Computed values

* Ta2N (P-31m, No. 162), neutral vacancy on the Ta sublattice (V(Ta)), Δμi ≤ 0 and vacancy E_f ≥ 0 as the only bounds on the rich limits, no limits from other compounds: RPBE on r2SCAN geometries (remark: not checked against measurements) formation energy (Ta-rich) 2.24 eV, formation energy (N-rich) 1.06 eV